Computed values

With PBE+D3(BJ), we obtain for Sb4SeTe5 in Cm a shortest distance from Sb to its first shell of neighbours of 2.676 Å and a longest distance from Sb to its first shell of neighbours of 3.249 Å. With TPSS, we obtain for Cu$_2$Se$_2$Tl in I4/mmm, #139 (using the Cu$_2$TlTe$_2$ cell parameters) a calculated band gap of 0.0 eV. Calculations on Ge3N2O3 in Cmc21 with MACE-MPA-0 (machine-learned potential) yield a bulk modulus of 145 GPa. Calculations on Si11C in Pm with Tersoff (force field) yield a volume of 18 Å³ per atom. With DFT-PBEsol, we obtain for CsCl-type RuZr (using the CuZr cell parameters) an elastic constant C44 of 69.85 GPa, a Poisson's ratio (Hill average) of 0.315, a longitudinal speed of sound in a polycrystal of 5.800 km/s, a transverse speed of sound in a polycrystal of 3.017 km/s and an elastic Debye temperature of 392.9 K. With PET-OMat-S (machine-learned potential), we obtain for ordered Ge$_{0.3}$Si$_{0.7}$ in I-4m2, #119 a lowest optical phonon at the zone centre (negative if imaginary) of 76.97 cm⁻¹. Calculations on Ge$_4$NbTi in F222, #22 (pressure: 20 GPa) with SCAN yield a density of states within about 0.2 eV of the Fermi level of 0.255 states/eV per atom. With DFT-PBEsol, we obtain for ordered Cd$_{0.25}$Zn$_{0.75}$O in Amm2, #38 (remark: without LO-TO splitting) a highest zone-center phonon of 572 cm⁻¹.